{"formula": "tetragonal HfVO₄", "sg": "I4₁md, No. 109", "xc": "PET-OMat-S (machine-learned potential)", "elastic constant C44 [GPa]": 106.1, "Poisson's ratio (Hill average)": 0.298, "longitudinal speed of sound in a polycrystal [km/s]": 6.952, "transverse speed of sound in a polycrystal [km/s]": 3.729, "elastic Debye temperature [K]": 548.9}
{"formula": "monoclinic MnZnAl₄Te₈", "sg": "C2, No. 5", "case": "-1% (001) biaxial strain", "xc": "PBEsol", "largest spin moment on one atom [μB]": 4.078, "energy relative to the unstrained cell [meV/atom]": 1.023, "mean in-plane stress, positive in tension [GPa]": -0.555}